We ran DFT (r2SCAN) on the Zn5V4 (301) surface [I4/mmm] and found that its work function is 4.6 eV.

We ran DFT (r2SCAN) on the BiSnPt2Ba (11-2) surface [P2_1/m] and found that its work function is 3.7 eV.

When the Ni4ScP3 (113) surface [P4/mmm] (no spin) is calculated with DFT (r2SCAN), the work function is 4.2 eV.

We ran DFT (r2SCAN) on the (201) surface of Mn6RuRh [P4/mmm] and found that its work function is 4.5 eV.

When the Sn2Pb2Rb (001) surface [I4/mmm] is calculated with r2SCAN+rVV10, the work function is 3.0 eV.

We ran DFT (r2SCAN) on the AlCo4Mn3 (314) surface [I4/mmm] and found that its work function is 4.3 eV.

We ran DFT-PBEsol on the Mo5Ge3 (110) surface [I4/mcm] and found that its work function is 4.7 eV.

We ran DFT (r2SCAN) on the Cd6Pd (101) surface [Cmcm] and found that its work function is 4.1 eV.

We ran DFT (r2SCAN) on the Ga2Sc5O2 (010) surface [Imma] and found that its work function is 3.1 eV.

When the ReTaHf (031) surface [Imma] is calculated with DFT (r2SCAN), the work function is 3.6 eV.

When the (151) surface of Ca3Au2Bi2 [Cmmm] is calculated with DFT-PBEsol, the work function is 3.5 eV.

When the (10-1) surface of Mn3Al2B2 [P2/m] is calculated with DFT (r2SCAN), the work function is 4.2 eV.

We ran DFT (r2SCAN) on the Al3Cr (112) surface [I4/mmm] and found that its work function is 4.2 eV.

When the D019 Fe3Ge (10-10) surface is calculated with DFT (r2SCAN), the work function is 4.7 eV.

When the Fe5Si2B (101) surface [I4/mcm] is calculated with DFT (r2SCAN), the work function is 4.3 eV.

We ran DFT (r2SCAN) on the (103) surface of BaIn2Al2 [I4/mmm] and found that its work function is 3.9 eV.

We ran DFT (r2SCAN) on the Os3TaSc2 (021) surface [Cmmm] and found that its work function is 3.6 eV.

When the Al7Cu2Y3 (01-15) surface [R-3m] is calculated with DFT (r2SCAN), the work function is 3.6 eV.

We ran DFT (r2SCAN) on the Pb2Rh (110) surface [I4/mcm] and found that its work function is 4.0 eV.

When the Al5RhPa (111) surface [P4/mmm] is calculated with DFT (r2SCAN), the work function is 3.9 eV.

When the Sn2PdCa (021) surface [Cmcm] is calculated with DFT (r2SCAN), the work function is 3.2 eV.

When the (100) surface of SrPtIn [Pnma] is calculated with DFT (r2SCAN), the work function is 2.5 eV.

When the Y4Ge2N (110) surface [I4/mmm] is calculated with DFT (r2SCAN), the work function is 2.0 eV.

We ran DFT (r2SCAN) on the Al4Au3Th2Si2 (111) surface [Cmmm] and found that its work function is 3.9 eV.

We ran DFT (r2SCAN) on the CuCa4 (001) surface [C2/m] and found that its work function is 2.9 eV.

When the Sc5SiTe4 (110) surface [I4/m] is calculated with r2SCAN+rVV10, the work function is 3.4 eV.

We ran DFT (r2SCAN) on the (001) surface of Ni3Sn [Pmmn] (no spin) and found that its work function is 4.7 eV.

We ran DFT (r2SCAN) on the (010) surface of ScTi4N5 [Immm] and found that its work function is 2.6 eV.

We ran DFT (r2SCAN) on the Ga11S16 (001) surface [P-4m2] and found that its work function is 4.6 eV.

We ran r2SCAN+rVV10 on the AlTh4Ge (112) surface [I422] and found that its work function is 3.2 eV.

We ran DFT (r2SCAN) on the SnCo4Mn3 (100) surface [I4/mmm] and found that its work function is 4.4 eV.

When the (11-23) surface of Mn3Co4Ge [R-3m] is calculated with DFT (r2SCAN), the work function is 4.2 eV.